First-principles data

tetragonal TaVC₂ (P4/mmm) was studied in PBEsol, where its cell volume per atom equals 10.0 Å³ per atom.

Ta2Nb3N5 (Cm) (-2% biaxial strain in the (001) plane) was studied in PBE, where its theoretical band gap equals 0.00 eV.

monoclinic IrRh₂Al₃ (C2/m) (-2.4% equibiaxial strain in (001)) was studied in PET-OMat-S (machine-learned potential), where its E_strain equals 19.92 meV per atom and its half-trace of the in-plane stress tensor (compression negative) equals -10.38 GPa.

Within optB88-vdW, LiAgCl2 (R-3m) (+0.8% uniaxial strain along [1-100]) is found to have an E_strain of 0.121 meV per atom and an applied uniaxial stress (σ > 0 for tension) of 0.208 GPa.

monoclinic LaY₃O₆ (Cm) (under uniaxial strain of +1.6% in the [001] direction) was studied in PBEsol, where its longest La–neighbour distance in the first coordination sphere equals 2.836 Å and its strain averaged over the two transverse directions equals -0.640 %.

Experiment gives unstrained ZrMo2O8 (monoclinic, C2/c) a density of 4.771 g/cm³ (powder, X-ray density, X-ray diffraction). Within PBE+D3(BJ), trigonal ZrMo₂O₈ (P-3m1) (-1.5% equibiaxial strain in (0001)) is found to have a length of lattice vector a of 5.835 Å, a unit-cell edge length c of 6.079 Å, a density of 3.809 g/cm3, a mean nearest-neighbour distance of 1.789 Å, a shortest Zr–X distance (X in the first shell) of 2.075 Å and a longest Zr–neighbour distance in the first coordination sphere of 2.075 Å.

tetragonal Mn₆FePtN₂ (P4/mmm) was studied in PET-OMat-S (machine-learned potential), where its incompressibility equals 98 GPa.

trigonal La₅ScO₉ (P3m1) was studied in PBEsol, where its electron effective mass equals 1.66 mₑ.

Within HSEsol, Ga2PSb (P-4m2) is found to have a theoretical band gap of 0.83 eV.

Within r²SCAN+D3(BJ), hexagonal InGaGe (P6₃/mmc) (remark: doubtful: it relaxed to a cell whose proportions differ from the given one's by over 8%) is found to have a D(E) averaged from about 0.2 eV below to about 0.2 eV above EF of 0.312 states/eV per atom.

As measured, CoFe (Pm-3m) at ambient pressure has a saturation moment per atom of 2.4 μB (nearly complete atomic order). Within r²SCAN+rVV10, B2 CoFe (Pm-3m) (at 1.5 GPa) is found to have a magnetization M of 2.40 μ_B/atom.

Within optB86b-vdW, hexagonal WAsBr (P-6m2) is found to have a theoretical band gap of 0.00 eV.

Within r2SCAN, orthorhombic AgCu₃Ni₂Sn₂ (Pmm2) (under uniaxial strain of +1.5% in the [100] direction) is found to have a cell volume per atom of 14.3 Å³ per atom.

Within PBE, orthorhombic CsPbSnI₅ (Fmmm) (uniaxial strain ∥ [010]: +1%, transverse dimensions constant) is found to have an E_strain of 0.297 meV per atom and an applied uniaxial stress (σ > 0 for tension) of 0.225 GPa.

Si2CGe (P3m1) (+1% biaxial strain in the (0001) plane) was studied in PBEsol, where its D(E) averaged from about 0.2 eV below to about 0.2 eV above EF equals 0.148 states/eV per atom, its E_strain equals 1.892 meV per atom and its half-trace of the in-plane stress tensor (compression negative) equals 2.169 GPa.

Within WC, rhombohedral MgPbS₂ (R3m) is found to have a harmonic average of the effective mass of holes over crystal directions of 0.742 mₑ.

Within PET-OMat-S+D3(BJ) (machine-learned potential), orthorhombic YAl₂InN₄ (Pmm2) is found to have a lowest zone-center optical phonon frequency (negative if imaginary) of -228.1 1/cm.

Within PBEsol, ZnSiO3 (Ibam) is found to have a theoretical lowest direct band-gap energy E_dir of 3.470 eV.

Within SevenNet-l3i5+D3(BJ) (machine-learned potential), monoclinic In₄AlGaSe₃S₃ (Cm) ((001) in-plane biaxial strain of +2%, no out-of-plane cell relaxation) (remark: doubtful: it relaxed to a cell whose proportions differ from the given one's by over 8%) is found to have an E_strain of 5.896 meV per atom and a half-trace of the in-plane stress tensor (compression negative) of 1.985 GPa.

hexagonal ordered W₀.₅Mo₀.₅S₂ (P-6m2) (+1.5% equibiaxial strain in (0001)) was studied in GFN1-xTB (tight binding) (remark: doubtful: it relaxed to a cell whose proportions differ from the given one's by over 8%), where its lowest zone-center optical phonon frequency (negative if imaginary) equals 22.26 1/cm.

Within r2SCAN, orthorhombic ordered Hf₀.₂₅Zr₀.₇₅O₂ (Amm2) is found to have a theoretical band gap of 4.68 eV.

beta-Ag₈SnSe₆ ((001) in-plane biaxial strain of +3%, no out-of-plane cell relaxation) was studied in r2SCAN, where its E_strain equals 11.46 meV per atom and its half-trace of the in-plane stress tensor (compression negative) equals 2.545 GPa.

2H-NbS₂ (P6₃/mmc) was studied in PBE, where its D(E) averaged from about 0.2 eV below to about 0.2 eV above EF equals 0.867 states/eV per atom.

In the lab, BaTiO3 (P4mm) shows a band gap of 3.3 eV. tetragonal perovskite BaTiO₃ was studied in HSEsol, where its theoretical band gap equals 3.21 eV.

Within LAK, trigonal AuSbO₂ (P3m1) (remark: doubtful) is found to have a harmonic average of the effective mass of holes over crystal directions of 1.082 mₑ.

Within PBE, cubic PbLi₂Sn (Fm-3m) is found to have a cell volume per atom of 21.6 Å³ per atom.

monoclinic GaB₂N₂As (Cm) was studied in LDA, where its theoretical lowest direct band-gap energy E_dir equals 0.901 eV.

Within PBE, InMn2AlSn2 (P4mm) (spins alternating (100) planes) is found to have a magnetization M of 0.00 μ_B/atom.

Within r2SCAN, hexagonal InAlS₃ (P6₃/mmc) (under uniaxial strain of +0.5% in the [11-20] direction) is found to have a theoretical lowest direct band-gap energy E_dir of 1.827 eV.

Within PBE, BaMg2FeCu8 (P63/mmc) is found to have a magnetization M of 0.00 μ_B/atom.

rhombohedral Li₂NbBiO₆ (R3) was studied in PBE, where its C13 equals 13.76 GPa, its C33 equals 93.57 GPa, its C44 equals 9.50 GPa, its Poisson's ratio (Voigt–Reuss–Hill average) equals 0.358, its polycrystalline longitudinal elastic wave velocity vl equals 4.014 km s⁻¹ and its vt (polycrystal) equals 1.889 km s⁻¹.

rhombohedral MgSnN₂ (R3m) was studied in PBE+D3 (remark: without LO-TO splitting), where its maximum zone-center phonon frequency (no LO-TO splitting) equals 639 1/cm.